DFT results

Al substituting for Cu at the (211) twin boundary in θ-CuAl2, substituting for Cu 0.5 Å from the boundary plane, one antisite atom per 0.74 nm² / r²SCAN (remark: not checked against measurements) / energy of the segregated solute minus that of the solute on a substitutional site in bulk CuAl2: 0.04 eV